First-principles data

Q: What does HSE06 give for Ge on Mg's site in rutile MgF2 [P42/mnm] (with the pure elements as reservoirs) (remark: not checked against measurements)?
A: The midgap formation energy is 6.03 eV, the defect charge state q (E_F at midgap) is 0.00 e, the defect formation energy of the +2 charge state for E_F at the valence band edge is -3.00 eV, the defect formation energy of the 0 charge state for E_F at the valence band edge is 6.03 eV and the defect formation energy of the -1 charge state for E_F at the valence band edge is 14.95 eV.

Q: What does RPBE//rev-vdW-DF2 give for the dissociation of MoOI* into MoO* and I* on Si-terminated hexagonal MoSi₂(10-11)?
A: The forward barrier E_a,fwd, referenced to the adsorbed reactant is 0.80 eV.

Q: What does ωB97M-V//ωB97X-D3(BJ) give for gaseous Al(vinyl)2 (name: divinylaluminium)?
A: The root-mean-square orbital radius r_rms of the electron removed by vertical ionization is 1.8 Å.

Task: estimate the transition-state theory on optB88-vdW//r2SCAN+rVV10 result for the reaction O-H* + Hf(NO3)4 → O-Hf(NO3)3* + HNO3 at a full inhibitor layer of acetic acid (bound by AcOH + OH* → C2H3O2* + H2O; 3.4 per nm²), less one molecule per cell, on a-SiO₂ (4.1 OH/nm²) (lateral cell area 1.45 nm², under 10 Pa of gas) (remark: not checked against measurements; one patch of a glass that a learned potential made; the slab has a lower form; with estimated vibrations).
Answer: activation energy of the reaction from the adsorbed state, from the local Arrhenius slope at 250 °C 0.70 eV, log10 of the forward rate constant from the adsorbed state (s⁻¹) at 250 °C 6.3, base-10 logarithm of the reverse rate coefficient in s⁻¹ at 250 °C 12.8 and decadic logarithm of the reaction probability per incident molecule at 250 °C -0.1